Computed values

crystal, symmetry, case, theory, remark, result
AlP (F-43m) with Ge on 1.56% of the P sites (3.8×10²⁰ cm⁻³), -, "periodic array of neutral dopants, at the undoped r2SCAN lattice, a competing form, site symmetry -43m", r²SCAN, not checked against measurements, excess energy over the preferred structure with the dopant on a site of 3m symmetry 0.03 eV; average Ge nearest-neighbor distance 2.441 angstrom; off-centre displacement of germanium 0.00 angstrom; total magnetization per dopant atom 0.98 Bohr magnetons
Al7BN8, Cm, "phosphorus dopant on a nitrogen site (PN), ordered alloy, 2a site coordinated by 1 B and 3 Al at an average distance of 1.83 Å", r²SCAN, "may be far off, from a poor partition", Bader charge of the P atom in charge state +6 2.03 e; Bader charge of the P atom in charge state +4 0.48 e; Bader charge of the P atom in charge state +2 -1.02 e; Bader charge of the P atom in charge state 0 -2.08 e
otherwise clean GaSb(110), -, "reaction CH3* → CH2* + H* (decomposition of an adsorbed fragment; the group's H moves to a surface Ga atom that is two bonds from its site, and its C atom bonds to a surface Sb atom that is bonded to its site) at two bonded surface atoms (Ga-CH3 and Sb-H), 1.58 nm² cell", HSE06-D3(BJ)//r2SCAN+rVV10, r2SCAN+rVV10 missed its lab check on barriers; a structure isn't fully relaxed, energy barrier 3.38 eV; energy barrier of the reverse step 2.10 eV
an extra Co atom in organosilicate glass (SiCOH) with one methyl group to three Si, -, "charge +1, Fermi level at mid-gap, mean over cells' lowest sites", r2SCAN+rVV10 on r2SCAN geometries, not checked against measurements; the glass is a bond-switching model, E_sol (ref. bulk Co) 2.69 eV; solution energy (atomic Co reference) -2.20 eV
reaction H2* → 2 H* on Ru(10-15) precovered with 1.8 dmpd per nm², -, "1.69 nm² cell, dmpd: 2,4-dimethylpentadienyl", RPBE//rev-vdW-DF2, not checked against measurements; an adsorbed state may be short-lived; it may split as it lands, Δ_rE for separately adsorbed species -0.85 eV
bare RuO2(110), -, "ordered monolayer of the sulfonic acid C8H18O3S (R-SO3H → RSO3* + H*, R = octyl, H* on a surface anion)", rev-vdW-DF2, "not checked against measurements; r2SCAN+rVV10's magnetism here may be an artefact; a small difference, which magnifies errors; at one density or more, without spin, though the layer may be magnetic", "reaction energy ΔE_r per molecule inserted into the monolayer (from 2.55 to 3.40 molecules/nm², negative if downhill) -1.5 eV"
baddeleyite-type hafnium(IV) oxide, -, "tungsten–vacancy complex (WHf–VO), 4-fold Hf-coordinated O site, mean distance 2.20 Å, total magnetic moment 2 μB for q = 0 and 3 μB for q = -1, metastable configuration for q = -1", r²SCAN, "from an extrapolated curve; such barriers missed their lab check, and real ones can be far lower", "classical barrier to electron trapping by the defect in charge state 0, from configuration-coordinate curves 0.09 eV; Marcus barrier for electron capture in charge state 0 0.10 eV"
V_OH defect (one H inside an O vacancy) in a-In-Ga-Zn-O with In:Ga:Zn = 2:1:1, -, mean value over the sites, HISS + transition-state theory with r2SCAN prefactors, a learned potential made the glass; not checked against measurements, "log10(rate/s⁻¹) at T = 100 °C, metal-bound H hopping to another metal by the lowest-barrier path, charge +1 -11.0; log10(rate/s⁻¹) at T = 250 °C, metal-bound H hopping to another metal by the lowest-barrier path, charge +1 -4.0; log10(rate/s⁻¹) at T = 400 °C, metal-bound H hopping to another metal by the lowest-barrier path, charge +1 -0.2"
amorphous In-Zn-O with In:Zn = 2:1, -, "In atom (bonded to 6 O at 2.09 to 2.40 Å), defect-free, melt-quenched sample 6", LAK on r2SCAN geometries, "such values missed their lab check, which had only other elements; a learned potential made the glass", QCC C_Q for In-115 -270 MHz
reaction Ir(CH2CH)(C2H4)(acac)* → Ir(C2H4)(acac)* + CH2CH* on Ir(100), -, acac: acetylacetonate, rev-vdW-DF2, -, "Ir–C distance in the transition state, breaking bond 2.55 angstrom; magnitude of the TS imaginary frequency with the slab atoms held fixed 244 cm⁻¹; transition-state net Bader charge of the adsorbate -0.44 e; ΔE_ZPE‡ for the forward reaction -0.06 eV"
Ga2O3 in the amorphous state, -, "O atom (neighbours Ga at 1.84 Å (which has 4 O), Ga at 1.96 Å (4 O), Ga at 2.08 Å (6 O); 2.44 Å from the defect) at interstitial H (charge -1; as H on metal; nearest metals Ga at 1.6 Å, Ga at 1.9 Å, Ga at 2.9 Å, Ga at 3.0 Å and Ga at 3.4 Å)", r²SCAN, "not checked against measurements; a learned potential made the glass; usually not the lowest form at this charge; includes a lasting rearrangement of the glass; without the cell's charged background, about 0.2 eV higher per unit of positive charge; with the core hole its sign may differ", "O 1s binding energy shift without final-state effects, relative to the O average in the defect-free film -0.63 eV; initial-state O 1s core-level shift (CLS) from the same atom's binding energy in the pristine structure -0.63 eV"
tungsten hemicarbide (W2C), P-31m, interstitial tin (Sn(i)), r²SCAN, "not checked against measurements; a lower, disordered structure isn't counted", "dissolution energy of Sn, referenced to bulk Sn 8.26 eV"